Simulation summary

B3LYP-D4/C-PCM run on first transition state in the aqueous cleavage of the In-O bond of In(OH)2(H2O)-OIn(OH)2(H2O) (a cluster model of In2O3) by acetic acid, 3 further explicit waters, etchant at 1 mol/L, a path on which the metal first binds the new group; at this point: In-O forms finished: In-O distance (bond to the leaving group) = 2.138 Å, magnitude of the imaginary frequency = 55 cm-1, In-O distance (forming bond) = 2.816 Å, angle between the forming bond and the bond to the leaving group = 62 degrees